DFT results

- SnS-structured monolayer SnSe, at +2% biaxial strain, relaxed from a polar start: r²SCAN+rVV10 (remark: not checked against measurements) length of the shortest Sn–Se bond at the 5-coordinated Sn site 2.69 angstrom, d_max(Sn–Se) for 5-coordinated Sn 3.46 angstrom